| crystal | space group | case | functional | remark | Franck-Condon shift dFC for capture of a hole by a center of charge 0 [eV] |
|---|---|---|---|---|---|
| diamond cubic Si | Fd3̄m | substitutional Rh atom | DD-RSH-CAM | unreliable, as a larger cell changes the relaxation energy greatly | 0.21 |